DFT results

Compound	Space group	Theory	Volume [Å³/atom]
monoclinic Y₆ZnTe₃Se₂	C2/m, monoclinic	r2SCAN+rVV10	27